an O vacancy near the interface of amorphous Al2O3 on ZnO(11-20), 5.5 Å into the ZnO from interface 1, at a site bonded to 4 Zn by DFT-HSE06 (remark: one site in one model; a metastable level; this method missed its lab check) -> +1/0 CTL referenced to the VBM of amorphous Al2O3 1.14 eV, E_c − E(+1/0), amorphous Al2O3 4.30 eV
an O vacancy near the interface of amorphous Al2O3 on amorphous SiO2, 0.5 Å into the amorphous SiO2 from interface 1 by DFT-HSE06 (remark: one site in one model; a metastable level; the defect moves or rebonds away from this site; this method missed its lab check) -> -1/-2 CTL referenced to the VBM of amorphous Al2O3 4.18 eV
V_N near the Al2O3/Al0.25Ga0.75N(0001) interface, 6.1 Å into the Al0.25Ga0.75N from interface 2, the N face, (000-1), of Al0.25Ga0.75N against Al2O3, at a site bonded to 1 Al + 3 Ga by DFT-HSE06 (remark: one site in one model; a metastable level; this method missed its lab check) -> +2/+1 CTL referenced to the VBM of amorphous Al2O3 1.64 eV, E_c − E(+2/+1), amorphous Al2O3 3.79 eV